Simulation summary

## Zr₅RuSb₂ (I4/mcm)
r2SCAN+rVV10 results
net magnetization: 0.00 μB/atom

## CaLa₂Te₄ (I4̄2d)
HSE results
calculated E_g (direct): 1.85 eV

## MoOClF (Immm)
r2SCAN+rVV10, from the optical spectrum results
intraband plasma energy ħω_p: 3.63 eV

## RbLiNiF₆ (F4̄3m)
r2SCAN+U results
net magnetization: 0.00 μB/atom

## ordered In₀.₅Ga₀.₅S (P6₃mc)
r²SCAN results
ΔH_f: -0.70 eV/atom

## Li2CuGe2 (I41/amd)
r²SCAN results
ΔH_f: -0.29 eV/atom

## Hf2Zr3Ir3H (P63/mcm)
r²SCAN results
mass per unit volume: 12.86 g/cm³
energy above the convex hull of competing phases: 62 meV/atom
atomisation energy per atom: 6.73 eV/atom
DOS at E_F: 0.83 per eV per atom

## ReGaSi (P4/nmm)
r²SCAN results
mass per unit volume: 11.56 g/cm³
energy above the convex hull of competing phases: -43 meV/atom
atomisation energy per atom: 5.34 eV/atom

## LuTaN2 (P-6m2)
r²SCAN results
net magnetization: 0.00 μB/atom

## Zn₂GeS₄ (I4̄)
r²SCAN results
ΔH_f: -0.71 eV/atom

## CsSn(CO₃)F (Cm)
r²SCAN results
mass per unit volume: 4.02 g/cm³
energy above the convex hull of competing phases: 63 meV/atom
atomisation energy per atom: 4.88 eV/atom

## Ta₃SnH₂ (R32)
r²SCAN results
ΔH_f: -0.09 eV/atom